GGA-PBEsol run on SrBaZr2O6 (space group P4/mmm), +0.75% uniaxial strain along [100] finished: calculated band-gap energy = 3.19 eV